Calculated properties

We ran r2SCAN+rVV10 on wurtzite-structure ZnO containing 16.7 at.% lithium and 16.7 at.% aluminum relative to total cations (stress-free, one quasi-random Zn32Li8Al8O48 cell) and found that its average Z*_Born(Zn) for directions perpendicular to c is 2.01 e, its mean BEC of Zn along c is 2.07 e, its average Z*_Born(Li) for directions perpendicular to c is 1.02 e, its mean BEC of Li along c is 1.04 e, its average Z*_Born(Al) for directions perpendicular to c is 2.66 e and its mean BEC of Al along c is 2.75 e. We ran r2SCAN+rVV10 on monoclinic (P21/c) Hf0.5Zr0.5O2 with Zn on 3.12% of the cation sites and compensating vacancies on 1.56% of the O sites (clamped to the polar phase's (111) plane at -2% biaxial strain, in its own lowest orientation, one quasi-random Zr16Hf15ZnO63 cell) (remark: the monoclinic phase is strongly distorted) and found that its ⟨Z*⟩ of Zn is 2.42 e, its ⟨Z*⟩ of Hf is 5.18 e, its ⟨Z*⟩ of Zr is 5.27 e and its ⟨Z*⟩ of O is -2.61 e. We ran r2SCAN+rVV10 on Sr-doped wurtzite ZnO with Sr on 16.7% of cation sites (stress-free, one quasi-random Zn40Sr8O48 cell) and found that its average Z*_Born(Zn) for directions perpendicular to c is 2.06 e, its mean BEC of Zn along c is 2.08 e, its average Z*_Born(Sr) for directions perpendicular to c is 2.39 e, its mean BEC of Sr along c is 2.47 e, its average Z*_Born(O) for directions perpendicular to c is -2.12 e and its mean BEC of O along c is -2.15 e. When vacancy-compensated Zn-doped ZrO2 (monoclinic, P21/c) with 3.12% Zn on cation sites and 1.56% vacancies on O sites (clamped to the polar phase's (111) plane at +2% biaxial strain, in its own lowest orientation, one quasi-random Zr31ZnO63 cell) is calculated with r2SCAN+rVV10, the ⟨Z*⟩ of Zn is 2.50 e, the ⟨Z*⟩ of Zr is 5.29 e and the ⟨Z*⟩ of O is -2.64 e. When ZnO (wurtzite), Ti content 2.08% of cation sites, compensating cation vacancies 2.08% of cation sites (stress-free, one quasi-random Zn46TiO48 cell) is calculated with r2SCAN+rVV10, the average Z*_Born(Zn) for directions perpendicular to c is 2.08 e, the mean BEC of Zn along c is 2.13 e, the average Z*_Born(Ti) for directions perpendicular to c is 3.60 e, the mean BEC of Ti along c is 3.88 e, the average Z*_Born(O) for directions perpendicular to c is -2.07 e and the mean BEC of O along c is -2.12 e. When wurtzite ZnO with Mg on 33.3% of the cation sites ((0001) film at -1% biaxial strain, one quasi-random Zn32Mg16O48 cell) is calculated with r2SCAN+rVV10, the average Z*_Born(Zn) for directions perpendicular to c is 2.00 e, the mean BEC of Zn along c is 2.07 e, the average Z*_Born(Mg) for directions perpendicular to c is 1.89 e, the mean BEC of Mg along c is 1.95 e, the average Z*_Born(O) for directions perpendicular to c is -1.96 e and the mean BEC of O along c is -2.03 e. When Mg-doped wurtzite ZnO with Mg on 50% of cation sites ((0001) film at +1% biaxial strain, one quasi-random Zn24Mg24O48 cell) is calculated with r2SCAN+rVV10, the average Z*_Born(Zn) for directions perpendicular to c is 1.99 e, the mean BEC of Zn along c is 2.02 e, the average Z*_Born(Mg) for directions perpendicular to c is 1.87 e, the mean BEC of Mg along c is 1.97 e, the average Z*_Born(O) for directions perpendicular to c is -1.93 e and the mean BEC of O along c is -1.99 e. When wurtzite-structure ZnO containing 8.33 at.% sodium and 8.33 at.% gallium relative to total cations (stress-free, one quasi-random Zn40Na4Ga4O48 cell) is calculated with r2SCAN+rVV10, the average Z*_Born(Zn) for directions perpendicular to c is 2.07 e, the mean BEC of Zn along c is 2.10 e, the average Z*_Born(Na) for directions perpendicular to c is 1.00 e, the mean BEC of Na along c is 1.06 e, the average Z*_Born(Ga) for directions perpendicular to c is 2.80 e and the mean BEC of Ga along c is 2.79 e.